Within DFT (PBEsol), Pd$_{4}$PtSe (C2/m, No. 12) is found to have an average Se-site bond length (12 nearest neighbors) of 2.797 Å.